Simulation summary

* complex of one oxygen vacancy and one added hydrogen atom near the boundary between an amorphous Al₂O₃ film and bixbyite-phase In₂O₃(001), in the amorphous Al₂O₃, 0.0 Å away from interface 2: HSE06 (remark: one site in one model; the passivant doesn't stay bonded at the defect; includes a wider rearrangement of the stack; its depth differs with its charge; this method missed its lab check) E(+3/+1) − EV in bixbyite In₂O₃ 2.38 eV